Computed values

formula, symmetry, system, method, average volume per atom [Å3/atom]
GeSiO4, P63, at 3 GPa, PET-OMat-S (machine-learned potential), 15.9